DFT results

At the optB88-vdW//rev-vdW-DF2 level, the reaction 7 AlH3(N(CH3)3)(g) + TiBr4(g) → Al3Ti(s) + 4 AlH2Br(g) + 7 N(CH3)3(g) + 13/2 H2(g) (remark: this method missed its lab check, putting depositions too far uphill) shows a ΔE_elec of reaction of 3.63 eV, a free energy of reaction, ΔG_r, at 200 °C and a partial pressure of 1 bar for each gas of -2.90 eV, a free energy of reaction, ΔG_r, at 300 °C and a partial pressure of 1 bar for each gas of -4.14 eV and a free energy of reaction, ΔG_r, at 400 °C and a partial pressure of 1 bar for each gas of -5.37 eV.
According to r2SCAN+rVV10, the reaction Hf-O + HBr → Hf-Br + H-O of one molecule with one Hf-O bond in non-crystalline HfO2 (attack at the Hf of one HfO6 unit, on a typical 2.12 Å bond whose leaving O is shared by 4 Hf at 89°, 102° and 137° to it) (remark: this method missed its lab check on reaction energies; a learned potential made the glass; other bonds change too; the search is unsure in glasses with a metal; the molecule falls apart with no barrier) has an energy of the product minus that of the free molecule plus the empty glass of 2.53 eV.
According to scalar-relativistic LDA, the Li + Rh system (two neutral atoms in free space) (lowest electronic state found, relative to the separated-atom limit) (remark: not checked against measurements) has an interatomic potential at 1.4 Å of 0.855 eV, an interatomic potential at 1.5 Å of -0.090 eV, an interatomic potential at 1.6 Å of -0.798 eV, an interatomic potential at 1.8 Å of -1.794 eV and an interatomic potential at 2 Å of -2.317 eV.
According to r2SCAN-D4//PBE0-D3(BJ), the gas-phase reaction Te(SiH3)2 → Te(SiH3) + SiH3 (remark: spin-orbit coupling is treated only roughly) has a DH_298 (bond dissociation enthalpy) of 249.5 kJ mol⁻¹.
At the transition-state theory on r2SCAN+rVV10 level, one CO2 molecule in BPSG dielectric containing three boron and two phosphorus atoms per 14 silicon atoms (represented by Si28B6P4O75) (one cell's bottleneck, ring composition 5 Si, 3 B, 1 P, 9 O, center 1.69 Å from the nearest unperturbed host atom, shortest guest–host distance 2.37 Å (C–O)) (remark: not checked against measurements; the glass is a bond-switching model; uncertain by an order of magnitude or more; a real film may be far more permeable) shows a common logarithm of that cell's permeation coefficient in mol/(m s Pa) for a dilute gas at 200 °C of -29.7, a common logarithm of that cell's permeation coefficient in mol/(m s Pa) for a dilute gas at 400 °C of -25.6 and a common logarithm of that cell's permeation coefficient in mol/(m s Pa) for a dilute gas at 900 °C of -21.3.
According to PBE0-D3(BJ)/SMD//B3LYP-D4 with 12 explicit outer waters, the reaction [PtCl3(OH)(H2O)2] + Cl⁻ + H⁺ ⇌ [PtCl4(H2O)2] + H2O in aqueous solution (remark: not checked against measurements, and ωB97M-V/SMD's mean absolute error on binding constants is 1.8 log units) has a decimal logarithm of the equilibrium constant K at 25 °C of 2.9.
According to rev-vdW-DF2//r2SCAN+rVV10, the reaction O-[C3H9Si]* + WCl5 → O-WCl4* + [C3H9Si]Cl at a full inhibitor layer of (dimethylamino)trimethylsilane (bound by SiMe3(NMe2) + H* → SiC3H9* + C2H7N; 2.8 per nm²), less one molecule per cell, on amorphous SiO2 with 4.1 OH per nm² (1.45 nm² cell) (remark: not checked against measurements; one patch of a glass that a learned potential made; the slab has a lower form) has an energy of the adsorbed products relative to the separated reactants of -0.25 eV and a ΔE_r for non-interacting reactants going to non-interacting products of -0.03 eV.
According to HISS, interstitial F in amorphous In-Ga oxide (In:Ga = 1:5) (at a site where it rests at charge -1 as a fluoride ion, with F bonded to Ga at 1.96 Å, In at 2.23 Å, Fermi level at the conduction band minimum, against ½F2) (remark: a learned potential made the glass; not checked against measurements; one site in one model) has an E^f (q = -1) of -3.91 eV.
According to RPBE on rev-vdW-DF2 geometries, single Mo atom on free-standing monolayer 1H-TaS2 with a single Ta vacancy (remark: the same calculation in r2SCAN+rVV10 missed its lab check) has a depth of the deepest binding site below the free-atom energy (positive if bound) of 10.58 eV and an energy of the most strongly bound site measured from the adatom state on the pristine sheet of -6.73 eV.
According to r2SCAN + Boltzmann transport with a constant mean free path, LuNi2Ge2 (I4/mmm) (after r2SCAN structural relaxation) (remark: this method missed its lab check; the mean Hall coefficient's sign depends on the scattering that is assumed; the bands' parts of the mean Hall coefficient nearly cancel, so unequal scattering could change even its sign) has an ordinary Hall effect (OHE) coefficient in a weak a-axis magnetic field at 295 K (negative for electrons) of 0.501 ×10⁻¹⁰ m³/C, a low-field ordinary R_H (295 K, H ∥ c) of -1.02 ×10⁻¹⁰ m³/C and a direction-averaged ordinary low-field Hall coefficient R_H at 295 K (negative for electrons) of -0.008 ×10⁻¹⁰ m³/C.
According to LC-ωPBE-D3(BJ)/SMD//B3LYP-D4, the aqueous cleavage of the Hf-O bond of Hf(OH)3-OSi(OH)3 (a cluster model of a silicate of Hf) by acid hydrolysis with H3O⁺ (hydrolytic pathway, 1 M etchant, 3 added explicit waters) (remark: this method missed its lab check; includes the metal's uptake of water; the metal may hold too few waters; forms with a further bridge, which can be much lower, were left out) has a complexation free energy at 25 °C (reactant complex minus separated reactants) of -57.3 kJ mol⁻¹, a Gibbs free energy of activation for Hf–O bond cleavage at 25 °C relative to the separated reactants of 5.6 kJ mol⁻¹ and a ΔG_PC relative to isolated reactants (T = 25 °C) of -36.8 kJ mol⁻¹.
According to r2SCAN ΔSCF on r2SCAN+rVV10 geometries, a C atom (in C7H20NSi, which has no bond to the surface; bonded to 2 H, C and N; one of 2 alike) of reacted SiMe3(NEt2) (turned into C7H20NSi (with H from the slab, with no bond to the surface)) on Ru(0001) with 1 ML of H in fcc sites (adsorbed at a surface density of 0.99 × 10¹⁴ per cm²) (remark: not checked against measurements; other products may be lower) has an initial-state part of the C 1s shift (relative to C bonded to 2 H, N and C in gaseous SiMe3(NEt2), after adding the adsorbate-free surface's work function) of 2.71 eV.
According to RPBE on rescaled r2SCAN geometries, F in an interstitial position in TaN (tantalum(III) nitride) (P-6m2) (in equilibrium with F2 at 1 bar, compound phases excluded) (remark: not checked against measurements) has a log10 of the equilibrium concentration of dissolved F in atoms per host atom at 100 °C of -26.7, a log10 of the equilibrium concentration of dissolved F in atoms per host atom at 400 °C of -17.1 and a log10 of the equilibrium concentration of dissolved F in atoms per host atom at 800 °C of -12.7.
At the PBEsol on HSE06 geometries level, Cr on Ga's site in InGaZnO4 (P2/m) (Ga and Zn ordered in rows, charge +1, spin 1, about Cs symmetry, nucleus: In with 6 O at 2.16 to 2.27 Å, 3.61 Å from the atom with the most spin) shows an e²Qq/h of ¹¹⁵In of 203 MHz and a site spin magnetisation (Voronoi-cell integration) of 0.004 electrons.
According to HSE06, a single N-for-O substitution in an amorphous oxide with cation composition In:Ga:Zn = 5:1:6 (O site, first shell in the undefected cell: 2 Zn at 2.02, 2.03 Å + 2 In at 2.17, 2.19 Å) (remark: a learned potential made the glass; not checked against measurements, and a related check on crystals missed; a single hole may be bound too weakly; one site in one model) has a (+/0) thermodynamic transition level below the conduction band edge of 0.37 eV, a (0/−) thermodynamic transition level below the conduction band edge of 0.35 eV, a (+/0) thermodynamic transition level above the valence band edge of 1.74 eV and a (0/−) thermodynamic transition level above the valence band edge of 1.76 eV.
According to HISS, V_N near the SiO2/GaN interface on the polar faces of GaN (1.3 Å into GaN from interface 1, Ga-face GaN (0001) / SiO2, 4-fold Ga coordination) (remark: one site in one model; the defect moves or rebonds away from this site; includes a wider rearrangement of the stack; the same calculation in HSE06 missed its lab check) has a trap energy E_T − E_V for the +1/0 transition, with respect to the GaN valence band of 3.21 eV and a trap energy E_T − E_V for the 0/-1 transition, with respect to the GaN valence band of 3.55 eV.
At the ωB97M-V//ωB97X-D3(BJ) level, (CH2SiH3)2 → CH2SiH3 + CH2SiH3 (gas phase) (parent molecule: 1,4-disilabutane) (remark: not checked against measurements) shows a dissociation energy at 0 K of 3.54 eV.
According to ωB97M-V//ωB97X-D3(BJ), gaseous ReF3 (name: rhenium trifluoride) has a quintet–triplet electronic energy gap (E_Q − E_T) of 0.28 eV.
At the DD-PBE0 level, one added water molecule (whole or as two hydroxyls) in amorphous In-Zn oxide (In:Zn = 1:1) (at a site beside a void where it rests at charge 0 as two hydroxyls, with O bonded to Zn at 1.99 Å, Zn at 2.10 Å, In at 2.30 Å, and O bonded to In at 2.15 Å, In at 2.23 Å) (remark: a learned potential made the glass; not checked against measurements, and a related check on crystals missed; one site in one model) shows an energy change on splitting the molecule into two hydroxyl groups of -0.46 eV.
According to r2SCAN+rVV10//rev-vdW-DF2, WCl3 (tungsten trichloride) (R-3) (remark: not checked against measurements; has imaginary modes; open d shells are described poorly without a U) has a free energy of formation at 200 °C from solid tungsten and Cl2 gas at 1 bar, with harmonic phonons of -0.744 eV atom⁻¹, a free energy of formation at 300 °C from solid tungsten and Cl2 gas at 1 bar, with harmonic phonons of -0.686 eV atom⁻¹ and a free energy of formation at 400 °C from solid tungsten and Cl2 gas at 1 bar, with harmonic phonons of -0.629 eV atom⁻¹.
At the transition-state theory on rev-vdW-DF2//r2SCAN+rVV10 level, the reaction [C4H11O3P]* + Ru(tmm)(CO)3 → [C4H11O3P]Ru(tmm)(CO)2* + CO (Ru(tmm)(CO)3 = tricarbonyl(trimethylenemethane)ruthenium) at a full inhibitor layer of butylphosphonic acid (bound by BuPO3H2 → PC4H10O3* + ½ H2; 5.4 per nm²) on pristine W(110) (cell footprint 1.48 nm², gas pressure set to 10 Pa) (remark: not checked against measurements; from a constrained structure, not a true saddle; with estimated vibrations) shows a log10 of the rate constant from the adsorbed state in s⁻¹ at 250 °C of -52.7.
According to ωB97M-V//r2SCAN+rVV10, SiMe3Cl adsorbed on fluorinated bixbyite Y2O3(111), with 3.1 bridging F per nm² (coverage 0.52 per nm², reacted: split into SiC3H9 (on O) and Cl (on Y), 1 Si-Cl bond opened) (remark: not checked against measurements; other products may be lower) has an adsorption energy of the reacted state relative to the gas-phase molecule (negative if exothermic) of -2.16 eV.
According to PBEsol + non-self-consistent spin-orbit coupling on rescaled r2SCAN geometries, a freestanding [110]-oriented nanowire, 1.2 nm in diameter, of PtAl (P2_13) (54 atoms/cell, cell formula Al27Pt27) has a density of states at the Fermi level of 0.385 states/(eV atom).
At the r2SCAN-D4//ωB97X-D3(BJ) level, the gas-phase dissociation GaCl(NMe2) → Ga(NMe2) + Cl (remark: not checked against measurements) shows a dissociation energy at 0 K of 2.66 eV.
At the rev-vdW-DF2 level, the reaction CoCp(CO)2(g) + 2 SiH2I2(g) → CoSi2(s) + 5/2 C2H2(g) + 2 CO(g) + 4 HI(g) (remark: this method missed its lab check, putting depositions too far uphill) shows a ΔE_elec of reaction of 7.89 eV, a free energy of reaction, ΔG_r, at 200 °C and a partial pressure of 1 bar for each gas of 3.70 eV, a free energy of reaction, ΔG_r, at 300 °C and a partial pressure of 1 bar for each gas of 2.93 eV and a free energy of reaction, ΔG_r, at 400 °C and a partial pressure of 1 bar for each gas of 2.16 eV.
At the r2SCAN+rVV10 level, the reaction [C4H9O]* + Ru(tmm)(CO)3 → [C4H9O]Ru(tmm)(CO)2* + CO (Ru(tmm)(CO)3 = tricarbonyl(trimethylenemethane)ruthenium) at a full inhibitor layer of butanal (bound by butanal + H* → C4H9O*; 3.0 per nm²) on hydroxylated m-ZrO2(-111) slab carrying 4.5 bridging OH per nm² (surface cell area 1.33 nm²) (remark: not checked against measurements) shows an energy of the adsorbed products relative to the separated reactants of 1.49 eV.
At the HISS + transition-state theory with a kT/h prefactor level, a regular Hf-O bond near the interface of amorphous HfO2 on monolayer WS2 (2.2 Å into the amorphous HfO2 from interface 1, total charge 0, reaction: Hf-O + H2 → Hf-H + H-O) (remark: one path at one site in one model; not checked against measurements) shows a log10 k_f (k_f in s⁻¹, ZPE-corrected) at 125 °C of 4.4, a log10 k_f (k_f in s⁻¹, ZPE-corrected) at 400 °C of 8.1, a base-10 logarithm of the reverse rate constant (s⁻¹) including zero-point energy at 125 °C of 10.1 and a base-10 logarithm of the reverse rate constant (s⁻¹) including zero-point energy at 400 °C of 11.5.
At the r2SCAN on r2SCAN+rVV10 geometries level, a C atom (in C5H13AlO; bonded to 3 H and C; one of 2 alike) of reacted AlMe2(OiPr) (inserted into a surface Si-Si bond) on (2×1)-reconstructed Si(100) surface with each dimer atom capped by one H (adsorbed at a surface density of 0.85 × 10¹⁴ per cm²) (remark: other products may be lower) shows an initial-state Bader charge of C (no core hole) of 0.01 e, a QTAIM charge of C in the presence of the core hole, including the hole's charge of -1.13 e and a gain in QTAIM electron population of the adsorbate due to the core hole (exaggerates the charge transfer) of 0.12.
At the HISS level, a substitutional Co dopant in Ge (germanium) (spin magnetic moments of 1 and 2 μB in charge states 0 and -1, respectively) (remark: may be a broken-symmetry spin state; depends on the cell's size) shows a ΔQ in the one-dimensional configuration coordinate diagram (0/-1) of 1.54 amu^½ Å and a largest atomic displacement between the 0 and -1 charge states of 0.07 Å.
At the PBEsol level, zinc blende Al0.67Sc0.33N with O on 6.25% of the anion sites and compensating vacancies on 2.08% of the cation sites (stress-free, one quasi-random Al31Sc16N45O3 cell) (remark: not checked against measurements) shows a cell length a of 4.531 Å.
At the r²SCAN level, As incorporated on the Al sublattice in AlN (aluminium nitride) (charge 0, atom: Al with 5 N at 1.93 to 2.06 Å, 4.7 Å from the defect) shows a ground-state partial charge on aluminum from Bader analysis of 2.42 e and an Al Bader charge variation ΔQ with respect to the perfect lattice of 0.02 e.
At the r2SCAN ΔSCF level, an O atom (bonded to 2 Hf at 1.95 to 1.97 Å with an angle of 108°; 2.7 Å from the defect's centre; 4.3 Å into the monoclinic HfO2(010) from the electrode's outer plane) at interstitial O (2.1 Å into the monoclinic HfO2(010) from the electrode's outer plane) in a stack of MIM structure with a monoclinic HfO2(010) dielectric and TiN(001) electrodes (remark: atoms' shifts narrowly missed their lab check; one small model of the interface; the stack has a lower, rebuilt form; includes a wider rearrangement of the stack; atoms move off their sites; the shift's zero is unsure by a few tenths of an eV) shows an oxygen 1s core-electron binding energy relative to its average between 3 and 5.5 Å from the metal in defect-free monoclinic HfO2(010) of -1.17 eV.